{"compound": "Hf3ZrC2N2", "space_group": "P4mm", "method": "HSE06", "electronic DOS in a window of about ±0.2 eV centered on the Fermi energy [states/eV per atom]": 0.161}
{"compound": "ZrIr7", "space_group": "Fm-3m", "method": "MACE-MPA-0 (machine-learned potential)", "remark": "without LO-TO splitting", "maximum zone-center phonon frequency (no LO-TO splitting) [1/cm]": 213}